Simulation summary

Q: What does r2SCAN+rVV10 give for IrLaSb2 (Cmmm)?
A: The Sb NQCC (absolute value) is 355 MHz and the highest zero-field quadrupole resonance frequency of the Sb nuclei is 105 MHz.

Task: estimate the r2SCAN meta-GGA result for Sc2Fe2B2C (C2/m).
Answer: plasma energy 3.07 eV, r.m.s. Fermi speed 3.33 ×10⁵ m/s, ρ0λ product 18.5 ×10⁻¹⁶ Ω m², smallest principal plasma frequency 1.48 eV, largest intraband plasma frequency 4.29 eV and resistivity × MFP along the best axis 10.4 ×10⁻¹⁶ Ω m²

Q: What does r2SCAN meta-GGA give for ordered BaGe0.5Si1.5 (Fmmm)?
A: The hyperbolic window width is 0.14 eV and the mean ε2 over 800–2500 nm (interband only, no Drude term) is 30.

Q: What does r2SCAN shifted to the HSE06 gap give for Ba3O12Pu4 (Im-3)?
A: The refractive index extrapolated to infinite wavelength is 2.19, the high-frequency dielectric constant is 4.78, the real refractive index (589 nm) is 2.35, the direct optical absorption onset E_onset at 1 μm⁻¹ is 2.52 eV, the calculated absorption onset energy minus bandgap is 0.11 eV and the direct optical absorption onset E_onset at 10 μm⁻¹ is 2.83 eV.

Task: estimate the r2SCAN meta-GGA result for V6GaAl5 (Immm).
Answer: logarithmic derivative of the magnetic moment with respect to volume 3.28 and bulk modulus −V(∂P/∂V) 110 GPa

Task: estimate the r2SCAN meta-GGA result for AgCu4Pd15 (P4/mmm).
Answer: lightness (L*) 85, CIELAB a* (+ red, − green) 1, b* 2 and C* 2

Q: What does r2SCAN+rVV10 give for BrIn (I41/amd)?
A: The effective mass of conduction electrons within the a–b plane is 0.25 mₑ and the conduction-band effective mass along c is 0.35 mₑ.

Task: estimate the r2SCAN+rVV10 result for Cl4HgPa (Imma).
Answer: Cl 3p-band center vs. VBM (occupied states) -4.08 eV

Task: estimate the r2SCAN+rVV10 result for C18H9F4N3O4 (P-1).
Answer: E_f -0.27 eV/atom

Q: What does r2SCAN meta-GGA give for CoNi4Zn3 (P4/mmm)?
A: The E_f is -0.16 eV/atom.

Q: What does r2SCAN meta-GGA give for AlNbPt2 (P4/mmm)?
A: The density of states at the Fermi level is 0.59 per eV per atom.

Task: estimate the r2SCAN+rVV10 result for I8K3Rb3Sr (R-3m).
Answer: 4p orbital population per Rb atom (occupied states) 6.0, Rb 4p-band center vs. VBM (occupied states) -9.41 eV, 3p orbital population per K atom (occupied states) 6.0, K 3p-band center vs. VBM (occupied states) -12.24 eV, 5p orbital population per I atom (occupied states) 5.7 and I 5p-band center vs. VBM (occupied states) -0.57 eV

Task: estimate the r2SCAN meta-GGA result for Fe3Ti2V (P4/mmm).
Answer: optical reflectivity R at 450 nm 48 %, optical reflectivity R at 550 nm 48 %, optical reflectivity R at 633 nm 52 % and optical reflectivity R at 650 nm 53 %

Q: What does r2SCAN meta-GGA give for B4PuW (Pbam)?
A: The plasma energy is 1.10 eV, the r.m.s. Fermi speed is 1.09 ×10⁵ m/s, the ρ0λ product is 51.0 ×10⁻¹⁶ Ω m², the smallest principal plasma frequency is 0.43 eV, the largest intraband plasma frequency is 1.55 eV and the resistivity × MFP along the best axis is 28.1 ×10⁻¹⁶ Ω m².

Q: What does r2SCAN meta-GGA give for Au4In2SbSn (Fmmm)?
A: The average QTAIM charge of Au is -0.72 e, the average QTAIM charge of In is 0.78 e, the average QTAIM charge of Sn is 0.79 e and the average QTAIM charge of Sb is 0.52 e.

Task: estimate the r2SCAN meta-GGA result for NbRuVW (F-43m).
Answer: imaginary part of the interband dielectric function at 3 eV 25 and imaginary part of the interband dielectric function at 5 eV 16

Q: What does r2SCAN meta-GGA give for Li4NaO5Ta (C2/m)?
A: The nearest-neighbour bond length d(Li–O) is 1.92 angstrom, the nearest-neighbour bond length d(Ta–O) is 1.98 angstrom and the nearest-neighbour bond length d(Na–O) is 2.16 angstrom.

Q: What does r2SCAN meta-GGA give for CuGa3Pd12 (P4/mmm)?
A: The Vzz at the Cu nucleus is 0.81 ×10²¹ V/m², the quadrupole asymmetry parameter for copper is 0.00, the Cu NQCC (absolute value) is 4.30 MHz and the highest zero-field quadrupole resonance frequency of the Cu nuclei is 2.15 MHz.

Q: What does r2SCAN shifted to the HSE06 gap give for Tb4GaSbS9 (Aea2)?
A: The refractive index extrapolated to infinite wavelength is 2.65, the high-frequency dielectric constant is 7.04, the real refractive index (589 nm) is 2.84, the zero-frequency electronic birefringence Δn(0) is 0.120, the birefringence at 589 nm is 0.159 and the Abbe number (νd) is 11.

Task: estimate the r2SCAN meta-GGA result for LaPd9Y2 (P4/mmm).
Answer: hyperbolic window width 0.00 eV and mean ε2 over 800–2500 nm (interband only, no Drude term) 3.4

Task: estimate the r2SCAN meta-GGA result for PdRhSnTi (I-4m2).
Answer: 3d orbital population per Ti atom (occupied states) 2.8, Ti 3d-band center vs. EF (occupied states) -2.33 eV, 4d orbital population per Rh atom (occupied states) 8.4, Rh 4d-band center vs. EF (occupied states) -2.93 eV, 4d orbital population per Pd atom (occupied states) 9.3 and Pd 4d-band center vs. EF (occupied states) -3.99 eV

Q: What does r2SCAN meta-GGA give for B2Ba2CdO6 (C2/m)?
A: The single-crystal elastic constant C44 is 19.4 GPa, the single-crystal elastic constant C55 is 26.6 GPa, the single-crystal elastic constant C66 is 49.8 GPa, the single-crystal elastic constant C15 is 11.3 GPa, the single-crystal elastic constant C25 is 0.6 GPa and the single-crystal elastic constant C35 is -0.7 GPa.

Q: What does r2SCAN+rVV10 give for SbScSe3 (P21/m)?
A: The 3d orbital population per Sc atom (occupied states) is 1.6, the 5s orbital population per Sb atom (occupied states) is 1.9, the Sb 5s-band center vs. VBM (occupied states) is -8.79 eV, the 5p orbital population per Sb atom (occupied states) is 2.5, the 4p orbital population per Se atom (occupied states) is 4.6 and the Se 4p-band center vs. VBM (occupied states) is -3.02 eV.

Q: What does r2SCAN meta-GGA give for Cu2SiO3 (Imm2)?
A: The Vzz at the Cu nucleus is 9.13 ×10²¹ V/m², the quadrupole asymmetry parameter for copper is 0.05, the Cu NQCC (absolute value) is 48.6 MHz, the highest zero-field quadrupole resonance frequency of the Cu nuclei is 24.3 MHz, the Vzz at the Si nucleus is 2.43 ×10²¹ V/m² and the quadrupole asymmetry parameter for silicon is 0.75.

Task: estimate the r2SCAN+U result for Ag2CoGaF7 (Imma).
Answer: convex hull distance ΔE_hull 8 meV/atom and ρ_calc 5.47 g/cm3

Task: estimate the r2SCAN+U result for F5MoSr (C2/c).
Answer: 4d orbital population per Mo atom (occupied states) 3.8, Mo 4d-band center vs. VBM (occupied states) -2.56 eV, 2p orbital population per F atom (occupied states) 5.7 and F 2p-band center vs. VBM (occupied states) -4.34 eV

Q: What does r2SCAN shifted to the HSE06 gap give for K3O9ScU2 (P-3m1)?
A: The direct optical absorption onset E_onset at 1 μm⁻¹ is 4.21 eV, the calculated absorption onset energy minus bandgap is 0.57 eV, the direct optical absorption onset E_onset at 10 μm⁻¹ is 4.28 eV, the α_direct at λ = 589 nm is 0.00 per μm and the η_max of an ideal 0.5 μm thick solar cell (direct transitions only) is 0.0 %.

Task: estimate the r2SCAN meta-GGA result for Ag2La5Ni (Pbam).
Answer: volume per atom 30.3 Å³/atom

Task: estimate the r2SCAN+U result for B2NiO6Si (R-3).
Answer: conduction-band density-of-states effective mass 13 mₑ, effective conduction band density of states (300 K) 1.2e+21 cm^-3, energy of the next same-spin conduction band above the lowest conduction band 0.01 eV, ΔE from CBM to opposite-spin CBM 1.98 eV, hole effective mass 2.3 mₑ and DOS effective mass m*_DOS (holes) 6.7 mₑ

Task: estimate the r2SCAN meta-GGA result for DyGa (Cmcm).
Answer: ρλ product along the least favorable axis 30.4 ×10⁻¹⁶ Ω m² and degree of spin polarization of the current 37 %

Q: What does r2SCAN+rVV10 give for Ba3GaO (Pnma)?
A: The volume per atom is 31.1 Å³/atom.

Q: What does r2SCAN meta-GGA give for MnNi2AgN (P4/mmm)?
A: The optical absorption per unit volume of a small spherical particle in water between 400 and 700 nm is 18 μm²/μm³ and the optical absorption per unit volume of a small spherical particle in water between 700 and 1350 nm is 6.3 μm²/μm³.